First-principles data

Co<sub>3</sub>Si [Pm-3m], neutral silicon vacancy (V<sub>Si</sub>), Co-rich limit, 32-atom supercell by TM (remark: doubtful: it includes the strain energy of another functional's geometry) => energy of formation 2.68 eV
MgCoZn<sub>11</sub> [P-1], neutral zinc vacancy (V<sub>Zn</sub>) (next to 1 Co, 2 Mg and 9 Zn), 26-atom cell, chemical potentials of the pure elements by DFT-HSE06 (remark: doubtful: it includes the strain energy of another functional's geometry) => energy of formation 0.31 eV
NbMo<sub>3</sub>S<sub>4</sub>Se<sub>4</sub> [P-6m2], neutral sulfur on the selenium site (S<sub>Se</sub>) (next to 3 Mo), 36-atom cell, chemical potentials of the pure elements by HSE06+D3(BJ) (remark: doubtful: it includes the strain energy of another functional's geometry) => energy of formation -0.36 eV
Zr<sub>4</sub>NiSn [P4/mcc], neutral tin vacancy (V<sub>Sn</sub>), 24-atom cell, chemical potentials of the pure elements by DFT-PBEsol => energy of formation 2.17 eV
V<sub>6</sub>IrAu [Pm-3], neutral boron at an interstitial site (B<sub>i</sub>), 32-atom cell, chemical potentials of the pure elements by MS0 (remark: doubtful: it includes the strain energy of another functional's geometry) => energy of formation 1.85 eV
LaTaN<sub>2</sub>O [Pbcm], neutral tantalum vacancy (V<sub>Ta</sub>), 40-atom cell, chemical potentials of the pure elements by DFT-PBEsol => energy of formation 13.29 eV
HfTaSSe<sub>3</sub> [P3m1], neutral sulfur vacancy (V<sub>S</sub>), 24-atom cell, chemical potentials of the pure elements by mBEEF (remark: doubtful: it includes the strain energy of another functional's geometry) => energy of formation 1.89 eV
CaCuAs [P-6m2], neutral calcium vacancy (V<sub>Ca</sub>), 24-atom cell, chemical potentials of the pure elements by DFT-PBEsol => energy of formation 3.41 eV